According to HSE06, BeAu$_2$O$_4$ [#70] has a computed min. direct gap of 2.26 eV and a computed E$_g$^SOC of 2.20 eV.

According to r2SCAN, a (10$\bar{1}$2) slab of Ti$_2$Co$_3$Si [#194] has a specific surface energy of 2.5 J m⁻².

According to r2SCAN+rVV10, Ga$_2$AlS$_4$ [#166] has a formation enthalpy of -0.9 eV per atom.

According to r2SCAN, hydrogen at an interstitial site in KBaPt$_4$ [#216] (remark: in a cell of 12 atoms) has a H–host binding energy for a single guest atom of -0.11 eV and an effective volume of one added hydrogen atom of 6.0 Å^3.